Computed values

Calculations on the band of the Si-O stretch of OH bonded to Si (mixed with the motion of the slab's own bonds; one mode per cell) at the reacting site after the step O-HfBr3* + H2S → O-HfBr2(SH)* + HBr (earlier: HfBr4 binds at O-H and loses Br as HBr) on α-cristobalite SiO2(101) with 4.9 single silanols per nm² (1.6 nm² cell) with rev-vdW-DF2 (remark: such values missed their lab check in r2SCAN+rVV10; the product may have lower forms) yield a harmonic wavenumber of 920 cm-1.
With r2SCAN+rVV10, we obtain for the band of the Al-O stretch of OH bonded to Al (one mode per cell) at the reacting site before the step O-H* + SiMe3(NMe2) → O-SiMe3* + HNMe2 on amorphous Al<sub>2</sub>O<sub>3</sub> surface with 7.2 OH groups per nm² (slab model with a cell area of 1.1 nm²) (remark: such values missed their lab check in r2SCAN+rVV10; one small patch, and a learned potential made the glass) a harmonic wavenumber of 824 cm-1 and a harmonic wavenumber with D in place of H of 808 cm-1.
Calculations on the band of the bend of SiH bonded to C and two Si (mixed with the C-Si stretch of SiH2 bonded to C and Si; skeletal bend at C bonded to four Si; the highest in wavenumber of 3 such; one mode per cell) at the reacting site after the step Si2H6(g) → Si2H5* + H* (at the two atoms of one dimer (bare Si and bare C)) on bare silicon (001) surface with a 2×1 reconstruction (slab model with a cell area of 2.4 nm²) with rev-vdW-DF2 (remark: the product may have lower forms) yield a harmonic wavenumber of 797 cm-1.
Calculations on the band of the symmetric Mo-F stretch of F bonded to Mo (one mode per cell) at the reacting site after the step MoF6 → MoF5* + F* on pristine m-HfO<sub>2</sub>(-111) surface (slab model with a cell area of 1.3 nm²) with r2SCAN+rVV10 (remark: such values missed their lab check in r2SCAN+rVV10; other bonds also changed, which the equation doesn't show; the product may have lower forms) yield a harmonic wavenumber of 702 cm-1.
Calculations on the band of the O-H stretch of OH bonded to Ga and Hf (one mode per cell) at the reacting site after the step O-H* + HfCl4 → O-HfCl3* + HCl on amorphous InGaZnO4 with 6.9 OH per nm² (1.2 nm² cell) with rev-vdW-DF2 (remark: such values missed their lab check in r2SCAN+rVV10; one small patch, and a learned potential made the glass; the product may have lower forms) yield a harmonic wavenumber of 3632 cm-1.
With rev-vdW-DF2, we obtain for the band of the Si-N stretch of N bonded to three Al and Si (mixed with the symmetric Al-N stretch of N bonded to three Al and Si; skeletal bend at Al bonded to four N; one mode per cell) at the reacting site after the step SiMe3(NMe2) → SiMe3* + NMe2* on AlN(10-10) (bare) (slab model with a cell area of 0.9 nm²) (remark: the product may have lower forms) a harmonic wavenumber of 771 cm-1.
With rev-vdW-DF2, we obtain for the band of the wag of H bonded to B and Ru (the higher in wavenumber of 2 such; one mode per cell) at the reacting site after the step BH3 → BH2* + H* on bare (0001)-oriented Ru (slab model with a cell area of 1.0 nm²) (remark: such values missed their lab check in r2SCAN+rVV10; the product may have lower forms) a harmonic wavenumber of 609 cm-1.
With PBEsol, we obtain for the band of the symmetric Zn-F stretch of F bonded to three Zn (6 modes per cell) on fluorinated wurtzite ZnO(0001), with 5.6 bridging F per nm² (1.1 nm² cell) (remark: such values missed their lab check in r2SCAN+rVV10; the slab has an unscreened polarization field; less sure, as it couples to atoms that were held) a harmonic wavenumber (intensity-weighted mean) of 355 cm-1.
With rev-vdW-DF2, we obtain for the band of the antisymmetric N-C stretch of CH3 bonded to N (mixed with the rock of CH3 bonded to N; the 3rd highest in wavenumber of 3 such; 3 modes per cell) at the reacting site after the step Ti(NMe2)4 → Ti(NMe2)3* + NMe2* on bare (111)-oriented Ir (slab model with a cell area of 1.0 nm²) (remark: such values missed their lab check in r2SCAN+rVV10; the product may have lower forms) a harmonic wavenumber (intensity-weighted mean) of 996 cm-1.
Calculations on the band of the Ge-N stretch of N bonded to two C and Ge (one mode per cell) at the reacting site after the step Hf(NMe2)4 → Hf(NMe2)3* + NMe2* on clean p(2×2)-reconstructed Ge(100) surface with asymmetric dimers (slab model with a cell area of 1.3 nm²) with r2SCAN+rVV10 (remark: the product may have lower forms) yield a harmonic wavenumber of 548 cm-1 and a harmonic wavenumber with D in place of H of 486 cm-1.